First-principles data

We ran PET-OMat-S (machine-learned potential) on Al_{Nb} in rhombohedral zirconium niobium telluride (Zr3NbTe8) (R-3m) (1 out of 4) (remark: doubtful: it includes the strain energy of another functional's geometry) and found that its substitution energy E_sub is 0.76 eV.